Simulation summary

- GeSi3 in C2, (001) plane strained biaxially by -1.5%: DFT-PBEsol lattice constant a 7.648 Å, lattice constant b 6.623 Å, lattice constant c 7.797 Å, density 3.030 g/cm³, mean distance to the nearest neighbour 2.344 Å, shortest distance from Ge to its first shell of neighbours 2.368 Å
- Sc4N3F3 in C2: DFT-PBEsol lattice constant a 10.13 Å, lattice constant b 5.103 Å, lattice constant c 5.658 Å, density 3.655 g/cm³, mean distance to the nearest neighbour 2.067 Å, β of the conventional cell 120.0 °
- NbSnO4 in Cmmm, at 3 GPa: DFT-PBEsol lattice constant a 6.758 Å, lattice constant b 6.871 Å, lattice constant c 3.084 Å, density 6.393 g/cm³, mean distance to the nearest neighbour 2.025 Å, shortest distance from Nb to its first shell of neighbours 1.986 Å
- NaLiTa2O6 in R3, +3% uniaxial strain along [1-100]: DFT-PBEsol lattice constant a 5.462 Å, lattice constant c 13.64 Å, density 7.014 g/cm³, mean distance to the nearest neighbour 1.994 Å, shortest distance from O to its first shell of neighbours 1.925 Å, longest distance from O to its first shell of neighbours 2.370 Å